First-principles data

When an ordered monolayer of the phosphonic acid C6H7O3P (R-PO(OH)2 → RPO3H* + H*, R = phenyl, H* on a surface anion) on bare monoclinic HfO2(-111) substrate (molecules packed at 4.58 per nm², 2 to a cell) is calculated with optB88-vdW on rev-vdW-DF2 geometries (remark: this kind of calculation missed its lab check; such changes were mostly too negative; a proton has passed between the heads, so the equation gives their average form), the WF shift vs. uncoated substrate (flat-band vacuum-level step) is -1.58 eV.
We ran BEEF-vdW on rev-vdW-DF2 geometries on an ordered monolayer of the alkyne C8H6 (R-C≡CH → RCC* + ½ H2, R = phenyl) on bare Ru(0001) (4.54 molecules per nm², 2 per cell) (remark: this kind of calculation missed its lab check; such changes were mostly too negative) and found that its WF shift vs. uncoated substrate is -1.11 eV.
We ran rev-vdW-DF2 on an ordered monolayer of the phosphonic acid C4H11O3P (R-PO(OH)2 → RPO3* + H2, R = butyl) on clean Cu(111) (molecules packed at 4.55 per nm², 1 to a cell) (remark: this kind of calculation missed its lab check; such changes were mostly too negative) and found that its WF shift vs. uncoated substrate is -1.17 eV.
When an ordered monolayer of the amine C6H7N (R-NH2 → RNH2*, R = phenyl) on clean Co(0001) (molecules packed at 3.81 per nm², 2 to a cell) is calculated with optB88-vdW on rev-vdW-DF2 geometries (remark: this kind of calculation missed its lab check; such changes were mostly too negative; noisy by about 0.05 eV), the WF shift vs. uncoated substrate is -2.10 eV.
When an ordered monolayer of the phosphonic acid C10H6F17O3P (R-PO(OH)2 → RPO3H* + H*, R = 1H,1H,2H,2H-perfluorodecyl, H* on a surface anion) on bare anatase TiO2(101) slab (molecules packed at 3.45 per nm², 2 to a cell) is calculated with optB88-vdW on rev-vdW-DF2 geometries (remark: this kind of calculation missed its lab check; such changes were mostly too negative), the WF shift vs. uncoated substrate (flat-band vacuum-level step) is 0.39 eV.
We ran rev-vdW-DF2 on an ordered monolayer of the phosphonic acid C2H7O3P (R-PO(OH)2 → RPO3H* + ½ H2, R = ethyl) on clean Mo(110) (molecules packed at 4.77 per nm², 1 to a cell) (remark: this kind of calculation missed its lab check; such changes were mostly too negative) and found that its WF shift vs. uncoated substrate is -2.77 eV.
We ran rev-vdW-DF2 on an ordered monolayer of the alkyne C8H6 (R-C≡CH → RCC* + ½ H2, R = phenyl) on clean W(110) (molecules packed at 3.54 per nm², 1 to a cell) (remark: this kind of calculation missed its lab check; such changes were mostly too negative) and found that its WF shift vs. uncoated substrate is -0.97 eV.
When an ordered monolayer of the alkyne C10H18 (Si-H* + R-C≡CH → Si-CH=CHR*, R = octyl) on 2×1 reconstruction of Si(100) with one H at each end of every dimer (molecules packed at 3.38 per nm², 2 to a cell) is calculated with optB88-vdW on rev-vdW-DF2 geometries (remark: this kind of calculation missed its lab check; such changes were mostly too negative), the WF shift vs. uncoated substrate (flat-band vacuum-level step) is -0.90 eV.
When an ordered monolayer of the amine C18H39N (R-NH2 → RNH2*, R = octadecyl) on α-Al2O3 (surface orientation (0001), no adsorbates) (molecules packed at 2.56 per nm², 1 to a cell) is calculated with rev-vdW-DF2 (remark: this kind of calculation missed its lab check; such changes were mostly too negative), the WF shift vs. uncoated substrate (flat-band vacuum-level step) is -1.72 eV.
We ran r2SCAN+rVV10 on rev-vdW-DF2 geometries on an ordered monolayer of the thiol C8H18S (R-SH → RS* + H*, R = octyl, H* on a surface anion) on bare (111) surface of Cu2O (molecules packed at 4.84 per nm², 3 to a cell) (remark: this kind of calculation missed its lab check; such changes were mostly too negative; a non-stoichiometric surface may be more stable; the molecules pull a cation off the surface, and may etch it) and found that its WF shift vs. uncoated substrate (flat-band vacuum-level step) is -1.60 eV.
When an ordered monolayer of the thiol C18H38S (R-SH → RS* + ½ H2, R = octadecyl) on bare Ag(111) (5.56 molecules per nm², 2 per cell) is calculated with r2SCAN+rVV10 on rev-vdW-DF2 geometries (remark: this kind of calculation missed its lab check; without the metal adatoms that real thiolates bind; such changes were mostly too negative), the WF shift vs. uncoated substrate is -0.85 eV.
We ran rev-vdW-DF2 on an ordered monolayer of the phosphonic acid C12H11O3P (R-PO(OH)2 → RPO3H* + ½ H2, R = biphenyl-4-yl) on bare TiN(100) (3.2 molecules per nm², 2 per cell) (remark: this kind of calculation missed its lab check; such changes were mostly too negative) and found that its WF shift vs. uncoated substrate is -0.36 eV.